Simulation summary

With r²SCAN, we obtain for the 18 Ga atoms in amorphous In-Ga-Zn oxide (In:Ga:Zn = 2:1:1) (defect-free, quenched sample 8) (remark: not checked against measurements; a learned potential made the glass) a mean initial-state ΔE<sub>B</sub>(Ga 1s) for the 11 sites with Ga–O coordination number 4 (zero at the mean of all Ga sites) of -0.02 eV and a mean initial-state ΔE<sub>B</sub>(Ga 1s) for the 7 sites with Ga–O coordination number 5 (zero at the mean of all Ga sites) of 0.03 eV.